Simulation summary

Within r2SCAN, a Zn atom (bonded to 5 O; to 4 O without the defect; 3.96 Å from the defect) at an O vacancy holding one H (charge -1; as H on metal; the missing O was bonded to 1 Ga and 2 Zn; nearest metals Ga at 1.8 Å, Zn at 2.1 Å, In at 2.5 Å, Zn at 3.0 Å and Zn at 3.4 Å) in a-InGaZnO₄ (remark: such values missed their lab check; a learned potential made the glass; metals trap two of the electrons, and in HSE06 such forms are almost never as stable as charge +1; includes a lasting rearrangement of the glass; the sign means little, as η is near 1) is found to have a zinc-67 quadrupolar coupling C_Q of 29.7 MHz and an EFG asymmetry parameter η of 0.98.